Simulation summary

| Formula | Case | Theory | Shortest Y-Cl distance (center to ligand) [Å] | Longest Y-Cl distance (center to ligand) [Å] | Y-O distance [Å] | Cl-Y-Cl angle [degrees] | Smallest Cl-Y-O angle [degrees] | Largest Cl-Y-O angle [degrees] |
|---|---|---|---|---|---|---|---|---|
| gaseous YCl2(OSiMe3)⁺ | doublet, cation of: dichloro(trimethylsiloxo)yttrium | ωB97X-D3(BJ) | 2.402 | 2.419 | 2.082 | 114 | 100 | 104 |